First-principles data

At the r²SCAN+rVV10 level, MeOH adsorbed on β-Si3N4(10-10) with 4.5 NH2 and 4.5 NH per nm² (intact molecule, surface coverage 0.76 nm^-2) shows a shortest O-H···N hydrogen bond length, from adsorbate H to acceptor N of 1.83 Å, a maximum change in O–H bond length upon adsorption of 0.028 Å, a maximum change in C–H bond length upon adsorption of 0.003 Å and a maximum change in C–O bond length upon adsorption of 0.001 Å.